formula, space group, case, functional, remark, result, experiment
MgGeN2, P3m1, "(11-20) surface, 11.2 Å film", GGA-PBE, -, VBM depth below vacuum 4.77 eV, -
monoclinic IrCoGeSi, P2₁, "(100) face, t_film = 9.3 Å", r²SCAN, doubtful: it includes the strain energy of another functional's geometry, surface energy γ 1.67 J/m², -
hexagonal zinc telluride, P6₃mc, "(10-10) face, t_film = 14.8 Å", GGA-PBEsol, -, mean nearest-neighbor separation 2.595 Å; separation of the film's two opposite outermost atomic planes 12.85 Å; shortest nearest-neighbor distance 2.520 Å, -
B2 CoFe, Pm-3m, -, GGA-PBEsol, -, unit cell dimension a 2.803 Å; crystallographic density Dx 8.657 g cm⁻³; mean nearest-neighbor separation 2.427 Å; shortest nearest-neighbor distance 2.427 Å, "a = 2.856 Å (wairauite), density 8.23 g/cm³ (wairauite, calculated from X-ray cell)"
MnCoF₄, -, "(100) thin film, film thickness ca. 10 Å, Miller indices {110} in the underlying tetragonal lattice, H substitution at the outermost F positions", GGA-PBEsol, -, z_max − z_min of the atomic positions 8.752 Å; first-neighbor distance from a substitutional site to the film's host atoms 1.882 Å, -
KRbHg7, P3m1, -, MACE-MPA-0 (machine-learned potential), -, G_VRH 3.23 GPa; E_Hill 8.72 GPa; maximum zone-centre phonon frequency ω_max of the modelled cell 72.18 cm-1; ΔH_mix relative to Rb₂Hg₇ (P-3m1) and K₂Hg₇ (P-3m1) 0.897 meV/atom; Hill-averaged Poisson ratio 0.348; longitudinal wave speed cL in a polycrystal 1.282 km s⁻¹, -
elemental tantalum (Ta), -, "(001) thin film, thickness ~10 Å, Fe replacing the outermost Ta atoms", GGA-PBE, doubtful, net magnetization 0.54 μB/atom, -
tetragonal Mo₃B₂, P4/mbm, "point defect C_B, 1 out of 12", r²SCAN, -, DOS within ~0.4 eV of EF 0.493 states/eV per atom, -